DFT results

## tetragonal YZn₂Al₂ [I4/mmm, no. 139]
DFT-HSE06 results
density of states within about 0.4 eV of the Fermi level: 0.224 states/eV per atom

## Ru5Pt [P-62m], neutral Ru vacancy (next to 3 Pt and 9 Ru), 36-atom cell
r2SCAN+SOC results
density of states within about 0.4 eV of the Fermi level: 0.923 states/eV per atom

## tetragonal Ca₂ScPt₇P₃ [I-4m2, no. 119], neutral missing platinum atom (site 1 of 4), 26-atom cell
DFT-HSE06 results
density of states within about 0.4 eV of the Fermi level: 0.267 states/eV per atom

## monoclinic Ni₂BiSbAsP [P2₁, no. 4]
DFT-PBEsol results
density of states within about 0.4 eV of the Fermi level: 0.435 states/eV per atom
energy of mixing from Ni2BiSbAs2 and Ni2BiSbP2 in the P21 structure: 12.59 meV/atom

## tetragonal Sc₄HfN₄ [I4/m, no. 87], tantalum on the hafnium site, 1 in 4
DFT-r2SCAN results
density of states within about 0.4 eV of the Fermi level: 0.345 states/eV per atom

## monoclinic TiNiSi₄ [C2/m, no. 12]
BEEF-vdW results
density of states within about 0.4 eV of the Fermi level: 0.354 states/eV per atom

## triclinic W₂Re₂SSe₇ [P1, no. 1]
DFT-HSE06 results
density of states within about 0.4 eV of the Fermi level: 0.305 states/eV per atom

## tetragonal Ca₄Ni₃Bi₈ [P-4m2, no. 115], neutral missing calcium atom (11-fold site), 30-atom cell
HISS results
density of states within about 0.4 eV of the Fermi level: 0.437 states/eV per atom

## trigonal Nb₂Mo₆CN₇ [P3m1, no. 156], bismuth on the molybdenum site (site 2 of 6), 16.7% Bi
DFT-r2SCAN results
remark: doubtful
density of states within about 0.4 eV of the Fermi level: 0.342 states/eV per atom

## Pt5Pd2Zn [Pbam], Mn substituting for Pt (site 3 of 3), 10% Mn
r2SCAN+rVV10 results
density of states within about 0.4 eV of the Fermi level: 0.877 states/eV per atom
spin polarisation near the Fermi level: 0.08 %
net spin moment of the cell: 5.383 μB
largest spin moment on one atom: 4.160 μB

## BaIrSnGe [P4/nmm], Pd substituting for Ir, 1 in 8
DFT (LDA) results
density of states within about 0.4 eV of the Fermi level: 0.498 states/eV per atom

## orthorhombic BaMg₂AgSi [Fmm2, no. 42]
MS-PBEl results
density of states within about 0.4 eV of the Fermi level: 0.435 states/eV per atom

## tetragonal LaCoGeN [P4/nmm, no. 129], neutral oxygen at an interstitial site, 32-atom cell
r2SCAN+rVV10 results
density of states within about 0.4 eV of the Fermi level: 0.374 states/eV per atom

## tetragonal SrZn₂AlSi [I4mm, no. 107], neutral missing aluminum atom, 25-atom cell
DFT-PBEsol results
density of states within about 0.4 eV of the Fermi level: 0.327 states/eV per atom

## orthorhombic TiTaCo₄Pt₂ [Pmm2, no. 25], neutral missing cobalt atom (site 1 of 4), 32-atom cell
r2SCAN+rVV10 results
remark: doubtful
density of states within about 0.4 eV of the Fermi level: 0.494 states/eV per atom
spin polarisation near the Fermi level: -59.60 %
net spin moment of the cell: 10.01 μB
largest spin moment on one atom: 1.528 μB

## tetragonal YScGa [P4/nmm, no. 129], samarium on the yttrium site, 1 in 8
HISS results
remark: doubtful: the cells may be in different spin or electronic states, so their differences needn't come from the stated change
density of states within about 0.4 eV of the Fermi level: 0.463 states/eV per atom
net spin moment of the cell: 14.05 μB

## trigonal WSi₂C₃ [P3m1, no. 156]
sX-LDA results
density of states within about 0.4 eV of the Fermi level: 0.252 states/eV per atom

## orthorhombic FeAl₅ [Pmma, no. 51]
DFT-HSE06 results
density of states within about 0.4 eV of the Fermi level: 0.217 states/eV per atom

## Ba2Ag4Sn3Ge [P-4m2]
BEEF-vdW results
density of states within about 0.4 eV of the Fermi level: 0.492 states/eV per atom

## NiSi [Pmmn]
AM05 results
density of states within about 0.4 eV of the Fermi level: 0.277 states/eV per atom

## InB4Sb5 [Cm], neutral In-on-Sb antisite (next to 3 B), 30-atom cell
DFT-r2SCAN results
density of states within about 0.4 eV of the Fermi level: 0.151 states/eV per atom

## hexagonal GeSi₂C₂Sn [P6₃mc, no. 186], neutral missing germanium atom, 36-atom cell
DFT-r2SCAN results
density of states within about 0.4 eV of the Fermi level: 0.119 states/eV per atom

## cubic Ti₃Si [Pm-3n, no. 223]
MS-PBEl results
density of states within about 0.4 eV of the Fermi level: 1.356 states/eV per atom

## hexagonal La₂AuZnSi₂ [P-6m2, no. 187], yttrium on the lanthanum site, 1 in 8
DFT-r2SCAN results
density of states within about 0.4 eV of the Fermi level: 0.595 states/eV per atom